Computed values

At the r2SCAN meta-GGA level, a germanium-for-zinc substitution in ZnN₆ in P1, #1 (1-in-4 replacement) shows a change in volume per atom of 7.298 %.
According to r2SCAN meta-GGA, a selenium-for-nitrogen substitution in AgBC₄N₄ in P4̄3m, #215 (1-in-16 replacement) (remark: doubtful) has a change in volume per atom of 1.737 %.